DFT results

At the HISS level, near-interfacial V_O defect with one N atom added, a-SiO2 on a-InGaZnO4, model #2 (at a depth of 0.5 Å in amorphous InGaZnO4 from interface 1) (remark: one site in one model; includes a wider rearrangement of the stack; an unsure charge correction; the same calculation in HSE06 missed its lab check) shows a thermodynamic transition level ε(+4/0) relative to the valence band maximum of amorphous InGaZnO4 of 2.19 eV.